Simulation summary

| Crystal | Case | Method | Remark | W 4f7/2 binding energy (referenced to the Fermi level, calibrated to one measured line) [eV] | XPS chemical shift of W 4f7/2 from the substrate component [eV] |
|---|---|---|---|---|---|
| clean (110) surface of tungsten | surface W atom (bonded to 10 W, and to F of the adsorbate; level with the adsorbate-free surface's top heavy atom; one of 8 alike) beside the adsorbed product of the step WF4* → WF3* + F* (earlier: WF6 dissociates at its bond to F, then the fragment gives F to the face), adsorbate coverage of 0.88 per nm² | RPBE ΔSCF on r2SCAN+rVV10 geometries | its lab check passed, but had no case like this; the product may have lower forms | 31.42 | 0.02 |